DFT results

r²SCAN run on the Σ5 (670)/(9-20)[001] asymmetric tilt grain boundary in fcc Cu finished: closest Cu-Cu approach = 2.28 Å